We ran r²SCAN+rVV10 on Cs$_{2}$Sr$_{9}$Te$_{9}$ (space group I4/mmm, #139) and found that its formation energy is -1.80 eV/atom.

We ran DFT (PBE) on CsMgBi (space group P4/nmm) and found that its theoretical band gap is 0.46 eV.